Crystal & Symmetry & Case & Theory & Remark & Result \\
\hline
Mg4 N12 P6 S1 & I$\bar{4}$3m & hole-type charge carriers & r²SCAN + spin-orbit coupling & The holes are so heavy that they may hop rather than move in bands, which the calculation assumes & S (900 K, doping 1e+18 cm⁻³) 877 μV K⁻¹; S (900 K, doping 1e+19 cm⁻³) 679 μV K⁻¹; S (900 K, doping 1e+20 cm⁻³) 480 μV K⁻¹; S (900 K, doping 1e+21 cm⁻³) 281 μV K⁻¹ \\
Ag1 Bi3 O10 P2 & P1 & hole-type charge carriers & r²SCAN + spin-orbit coupling & - & S (900 K, doping 1e+18 cm⁻³) 766 μV K⁻¹; S (900 K, doping 1e+19 cm⁻³) 567 μV K⁻¹; S (900 K, doping 1e+20 cm⁻³) 369 μV K⁻¹; S (900 K, doping 1e+21 cm⁻³) 166 μV K⁻¹ \\
Sr$_{2}$Ti$_{7}$O$_{16}$ (strontium titanium oxide) & R$\bar{3}$ & hole-type charge carriers & r²SCAN + spin-orbit coupling & - & S (900 K, doping 1e+18 cm⁻³) 834 μV K⁻¹; S (900 K, doping 1e+19 cm⁻³) 636 μV K⁻¹; S (900 K, doping 1e+20 cm⁻³) 438 μV K⁻¹; S (900 K, doping 1e+21 cm⁻³) 240 μV K⁻¹ \\
AgBi2CuO2Se2 & P-4m2 & electrons & r²SCAN + spin-orbit coupling & The undoped crystal's own electrons and holes change the coefficient by 10 μV/K or more up to 10¹⁸ per cm³ at 600 K and up to 10¹⁹ at 900 K, and the second set's often at heavier doping and lower temperature too. Those values hang on the gap, and on giving electrons and holes the same relaxation time. r2SCAN usually makes a gap too narrow. HSE06 gives these bands a gap of 0.83 eV & S (900 K, doping 1e+18 cm⁻³) -154 μV K⁻¹; S (900 K, doping 1e+19 cm⁻³) -202 μV K⁻¹; S (900 K, doping 1e+20 cm⁻³) -156 μV K⁻¹ \\
Ba$_{5}$Au$_{2}$O$_{8}$ (barium gold oxide) & I4/mmm & conduction electrons & HSE06 + spin-orbit coupling & - & S (900 K, doping 1e+18 cm⁻³) -574 μV K⁻¹; S (900 K, doping 1e+19 cm⁻³) -377 μV K⁻¹; S (900 K, doping 1e+20 cm⁻³) -191 μV K⁻¹; S (900 K, doping 1e+21 cm⁻³) -51 μV K⁻¹ \\
hafnon (hafnium silicate) & - & hole-type charge carriers & r²SCAN + spin-orbit coupling & - & S (900 K, doping 1e+18 cm⁻³) 819 μV K⁻¹; S (900 K, doping 1e+19 cm⁻³) 621 μV K⁻¹; S (900 K, doping 1e+20 cm⁻³) 424 μV K⁻¹; S (900 K, doping 1e+21 cm⁻³) 239 μV K⁻¹ \\
Sr$_{2}$CaP$_{4}$ (strontium calcium phosphide) & Fdd2 & conduction electrons & HSE06 + spin-orbit coupling & - & S (900 K, doping 1e+18 cm⁻³) -683 μV K⁻¹; S (900 K, doping 1e+19 cm⁻³) -485 μV K⁻¹; S (900 K, doping 1e+20 cm⁻³) -291 μV K⁻¹; S (900 K, doping 1e+21 cm⁻³) -119 μV K⁻¹ \\
I1 O6 Rb1 Sn1 & P6$_{3}$22 & hole-type charge carriers & r²SCAN + spin-orbit coupling & The holes are so heavy that they may hop rather than move in bands, which the calculation assumes & S (900 K, doping 1e+18 cm⁻³) 858 μV K⁻¹; S (900 K, doping 1e+19 cm⁻³) 660 μV K⁻¹; S (900 K, doping 1e+20 cm⁻³) 462 μV K⁻¹; S (900 K, doping 1e+21 cm⁻³) 264 μV K⁻¹ \\